First-principles data

compound; space group; functional; result
silver manganese titanium selenide (AgMnTiSe4); #74; HSE06 hybrid DFT; net moment 0.00 μB per atom
Lu-Pd-Al compound LuPd5Al2; #139; GGA-PBEsol; energy of formation -0.96 eV per atom